Computed values

Q: What does PBEsol on r2SCAN geometries give for the recoil ejection of HfCl2 from the surface of Cl-substituted a-HfO2 that started with 6.7 OH per nm², with 3.3 Cl per nm² replacing OH (outward normal recoil on the HfCl2 moiety as a whole, bridging ligands shared with neighbours included, surface coordination 5 Hf-O/2 Cl-Hf, Hf 3.39 Å down from the highest atom, 1.19 nm² surface cell, 0 K) (remark: not checked against measurements; a learned potential made the glass)?
A: The frozen-geometry removal energy E_rem of neutral HfCl2 is 20.20 eV.